DFT results

Within r2SCAN+rVV10, tetragonal ZrO2 (P42/nmc) whose O sites are 3.12% vacant, uncompensated (sharing the in-plane lattice of the polar phase's (001) film at -2% biaxial strain, in the orientation where its own energy is lowest, Zr32O62 computational cell) is found to have a mean in-plane stress (positive if tensile) of -6.9 GPa.